First-principles data

With HSE, we obtain for Sc2SiP (Cmcm, no. 63) a computed band gap of 0.00 eV.